DFT results

Formula	Space group	Theory	Result
PdTiSi	No. 62	r²SCAN	plasma frequency 1.04 eV; RMS Fermi velocity 2.26 ×10⁵ m/s; bulk resistivity × electron mean free path 107 ×10⁻¹⁶ Ω m²; lowest Drude plasma frequency 0.95 eV; largest intraband plasma frequency 1.17 eV; ρλ along the most favorable axis 88.9 ×10⁻¹⁶ Ω m²
RhNi2Ba	No. 59	r²SCAN	plasma frequency 2.65 eV; RMS Fermi velocity 3.00 ×10⁵ m/s; bulk resistivity × electron mean free path 21.8 ×10⁻¹⁶ Ω m²; lowest Drude plasma frequency 0.93 eV; largest intraband plasma frequency 3.35 eV; ρλ along the most favorable axis 13.0 ×10⁻¹⁶ Ω m²
Pt4Rh3Mn2	No. 12	r²SCAN	plasma frequency 2.78 eV; RMS Fermi velocity 2.07 ×10⁵ m/s; bulk resistivity × electron mean free path 14.9 ×10⁻¹⁶ Ω m²; lowest Drude plasma frequency 2.39 eV; largest intraband plasma frequency 3.09 eV; ρλ along the most favorable axis 12.9 ×10⁻¹⁶ Ω m²
Ni2Se3	No. 167	r²SCAN	plasma frequency 2.89 eV; RMS Fermi velocity 3.35 ×10⁵ m/s; bulk resistivity × electron mean free path 21.0 ×10⁻¹⁶ Ω m²; lowest Drude plasma frequency 2.86 eV; largest intraband plasma frequency 2.95 eV; ρλ along the most favorable axis 20.7 ×10⁻¹⁶ Ω m²
Al17Mg2	No. 166	r²SCAN	plasma frequency 7.23 eV; RMS Fermi velocity 9.50 ×10⁵ m/s; bulk resistivity × electron mean free path 9.49 ×10⁻¹⁶ Ω m²; lowest Drude plasma frequency 7.06 eV; largest intraband plasma frequency 7.31 eV; ρλ along the most favorable axis 9.43 ×10⁻¹⁶ Ω m²
In3Au2PtScY2	No. 38	r²SCAN	plasma frequency 3.54 eV; RMS Fermi velocity 4.93 ×10⁵ m/s; bulk resistivity × electron mean free path 19.9 ×10⁻¹⁶ Ω m²; lowest Drude plasma frequency 2.34 eV; largest intraband plasma frequency 5.15 eV; ρλ along the most favorable axis 9.73 ×10⁻¹⁶ Ω m²
Sn2GaBa	No. 11	r²SCAN	plasma frequency 3.87 eV; RMS Fermi velocity 8.30 ×10⁵ m/s; bulk resistivity × electron mean free path 32.2 ×10⁻¹⁶ Ω m²; lowest Drude plasma frequency 1.11 eV; largest intraband plasma frequency 5.46 eV; ρλ along the most favorable axis 17.8 ×10⁻¹⁶ Ω m²
AlCrMo	No. 107	r²SCAN	plasma frequency 2.45 eV; RMS Fermi velocity 3.60 ×10⁵ m/s; bulk resistivity × electron mean free path 31.7 ×10⁻¹⁶ Ω m²; lowest Drude plasma frequency 2.02 eV; largest intraband plasma frequency 2.64 eV; ρλ along the most favorable axis 30.2 ×10⁻¹⁶ Ω m²
CmPd3	No. 221	r²SCAN	plasma frequency 4.64 eV; RMS Fermi velocity 7.71 ×10⁵ m/s; bulk resistivity × electron mean free path 18.1 ×10⁻¹⁶ Ω m²
RbPtNp2S4	Cmcm	r²SCAN	plasma frequency 1.17 eV; RMS Fermi velocity 2.00 ×10⁵ m/s; bulk resistivity × electron mean free path 78.5 ×10⁻¹⁶ Ω m²; lowest Drude plasma frequency 0.23 eV; largest intraband plasma frequency 1.65 eV; ρλ along the most favorable axis 44.7 ×10⁻¹⁶ Ω m²
Al5AgLa2	No. 63	r²SCAN	plasma frequency 2.64 eV; RMS Fermi velocity 3.33 ×10⁵ m/s; bulk resistivity × electron mean free path 25.5 ×10⁻¹⁶ Ω m²; lowest Drude plasma frequency 1.73 eV; largest intraband plasma frequency 3.08 eV; ρλ along the most favorable axis 18.5 ×10⁻¹⁶ Ω m²
Pt3Zn4	R-3m	r²SCAN	plasma frequency 6.30 eV; RMS Fermi velocity 8.53 ×10⁵ m/s; bulk resistivity × electron mean free path 11.0 ×10⁻¹⁶ Ω m²; lowest Drude plasma frequency 5.74 eV; largest intraband plasma frequency 6.57 eV; ρλ along the most favorable axis 10.1 ×10⁻¹⁶ Ω m²
PdIr2Mg6	No. 164	r²SCAN	plasma frequency 4.74 eV; RMS Fermi velocity 8.04 ×10⁵ m/s; bulk resistivity × electron mean free path 18.5 ×10⁻¹⁶ Ω m²; lowest Drude plasma frequency 4.01 eV; largest intraband plasma frequency 5.06 eV; ρλ along the most favorable axis 16.5 ×10⁻¹⁶ Ω m²
Co2SrAs2	No. 139	r²SCAN	plasma frequency 3.24 eV; RMS Fermi velocity 3.82 ×10⁵ m/s; bulk resistivity × electron mean free path 19.0 ×10⁻¹⁶ Ω m²; lowest Drude plasma frequency 2.86 eV; largest intraband plasma frequency 3.42 eV; ρλ along the most favorable axis 17.2 ×10⁻¹⁶ Ω m²
CuPd5Ni4	No. 123	r²SCAN	plasma frequency 6.03 eV; RMS Fermi velocity 4.04 ×10⁵ m/s; bulk resistivity × electron mean free path 7.62 ×10⁻¹⁶ Ω m²; lowest Drude plasma frequency 5.47 eV; largest intraband plasma frequency 6.29 eV; ρλ along the most favorable axis 6.29 ×10⁻¹⁶ Ω m²
Mg7Sr2	No. 166	r²SCAN	plasma frequency 3.83 eV; RMS Fermi velocity 5.37 ×10⁵ m/s; bulk resistivity × electron mean free path 20.2 ×10⁻¹⁶ Ω m²; lowest Drude plasma frequency 3.55 eV; largest intraband plasma frequency 3.96 eV; ρλ along the most favorable axis 19.3 ×10⁻¹⁶ Ω m²
NbCuGa2	P4/mmm	r²SCAN	plasma frequency 5.08 eV; RMS Fermi velocity 8.46 ×10⁵ m/s; bulk resistivity × electron mean free path 16.9 ×10⁻¹⁶ Ω m²; lowest Drude plasma frequency 5.02 eV; largest intraband plasma frequency 5.19 eV; ρλ along the most favorable axis 16.2 ×10⁻¹⁶ Ω m²
In4Ag4Sr	No. 87	r²SCAN	plasma frequency 4.73 eV; RMS Fermi velocity 7.93 ×10⁵ m/s; bulk resistivity × electron mean free path 18.4 ×10⁻¹⁶ Ω m²; lowest Drude plasma frequency 4.22 eV; largest intraband plasma frequency 5.61 eV; ρλ along the most favorable axis 13.0 ×10⁻¹⁶ Ω m²
ZnFeMn2N	No. 123	r²SCAN	plasma frequency 1.74 eV; RMS Fermi velocity 2.60 ×10⁵ m/s; bulk resistivity × electron mean free path 45.8 ×10⁻¹⁶ Ω m²; lowest Drude plasma frequency 1.67 eV; largest intraband plasma frequency 1.86 eV; ρλ along the most favorable axis 38.2 ×10⁻¹⁶ Ω m²
NiPtGa6	C2/m	r²SCAN	plasma frequency 6.13 eV; RMS Fermi velocity 8.54 ×10⁵ m/s; bulk resistivity × electron mean free path 11.7 ×10⁻¹⁶ Ω m²; lowest Drude plasma frequency 5.72 eV; largest intraband plasma frequency 6.54 eV; ρλ along the most favorable axis 10.3 ×10⁻¹⁶ Ω m²
Sn4Ti6Sc	No. 166	r²SCAN	plasma frequency 2.50 eV; RMS Fermi velocity 2.64 ×10⁵ m/s; bulk resistivity × electron mean free path 22.6 ×10⁻¹⁶ Ω m²; lowest Drude plasma frequency 1.78 eV; largest intraband plasma frequency 2.80 eV; ρλ along the most favorable axis 18.7 ×10⁻¹⁶ Ω m²
Bi2AuCa	No. 129	r²SCAN+rVV10	plasma frequency 4.74 eV; RMS Fermi velocity 7.32 ×10⁵ m/s; bulk resistivity × electron mean free path 17.1 ×10⁻¹⁶ Ω m²; lowest Drude plasma frequency 3.85 eV; largest intraband plasma frequency 5.12 eV; ρλ along the most favorable axis 15.4 ×10⁻¹⁶ Ω m²
Mo8Nb	No. 139	r²SCAN	plasma frequency 7.35 eV; RMS Fermi velocity 8.17 ×10⁵ m/s; bulk resistivity × electron mean free path 7.78 ×10⁻¹⁶ Ω m²; lowest Drude plasma frequency 7.20 eV; largest intraband plasma frequency 7.66 eV; ρλ along the most favorable axis 7.18 ×10⁻¹⁶ Ω m²
Ga2Au2YSr	No. 164	r²SCAN	plasma frequency 4.14 eV; RMS Fermi velocity 5.71 ×10⁵ m/s; bulk resistivity × electron mean free path 17.3 ×10⁻¹⁶ Ω m²; lowest Drude plasma frequency 3.33 eV; largest intraband plasma frequency 4.49 eV; ρλ along the most favorable axis 15.7 ×10⁻¹⁶ Ω m²